DFT results

Within LDA (VWN), NaCl-type ZnS is found to have a mean magnitude of the group velocity on the Fermi surface of 4.166 10⁵ m/s.
Within DFT-LDA, NaCl-type LaSb is found to have a mean magnitude of the group velocity on the Fermi surface of 5.967 10⁵ m/s.
α′-Ag3In (Pm-3m, #221) was studied in DFT-LDA, where its mean magnitude of the group velocity on the Fermi surface equals 12.48 10⁵ m/s.
Au1 Ga1 (P4/nmm, #129) was studied in DFT-LDA (remark: doubtful), where its mean magnitude of the group velocity on the Fermi surface equals 8.455 10⁵ m/s.